crystal & symmetry & theory & ρλ product along the least favorable axis [×10⁻¹⁶ Ω m²] \\
\hline
orthorhombic Ir$_5$La$_2$Zn$_5$ & Pmmm & r²SCAN & 24.9 \\